First-principles data

1. In-Ga-Zn oxide (amorphous, 5:1:3 metal atomic ratio), O atom (bonded to 2 In and 2 Zn; 3.78 Å from the defect) at an O vacancy (charge 0; the missing O was bonded to 1 Ga and 2 Zn; nearest metals Ga at 1.6 Å, Zn at 1.7 Å, Zn at 1.7 Å, Zn at 3.0 Å and Zn at 3.2 Å): LAK on r2SCAN geometries (remark: such values missed their lab check; a learned potential made the glass) ¹⁷O quadrupole coupling constant (C_Q) 0.67 MHz
2. pristine Ir(111) surface, etch step O3(g) → O (on 1 Ir) + O2 (on 2 Ir) (O3 breaking its O-O bond), 1.02 nm² cell: rev-vdW-DF2//r2SCAN+rVV10 (remark: not checked against measurements) adsorption energy before reaction (negative if bound) -2.47 eV
3. gas-phase ion-pair formation e⁻ + BMe2Et → BMe2⁺ + C2H5⁻ + e⁻: CCSD(T)//ωB97X-D3(BJ) (remark: not checked against measurements) thermochemical reaction threshold ΔE(0 K) 10.55 eV
4. RhCl(CO) adsorbed on Rh(211) with a precoverage of 5.6 CO nm⁻², 1.07 nm² cell: rev-vdW-DF2 (remark: an adsorbed state may be short-lived) adsorbate net charge from Bader charge analysis -0.30 e, work function change upon adsorption, ΔΦ -0.10 eV, upper end of the adsorbate's harmonic vibrational spectrum 1827 cm⁻¹